formula	method	remark	migration barrier of the pair of substitutional Zn and a vacancy on Al sites (along [-111]) [eV]	migration barrier of the pair of substitutional Zn and a vacancy on Al sites (along [1-45]) [eV]	migration barrier of the Zn interstitial or interstitialcy (along [-111]) [eV]	migration barrier of the Zn interstitial or interstitialcy (along [1-45]) [eV]
Zn GB diffusion in fcc Al (along the Σ7 (321)[-111] symmetric tilt GB)	DFT (r2SCAN)	this method missed its lab check	0.67	0.71	0.86	0.89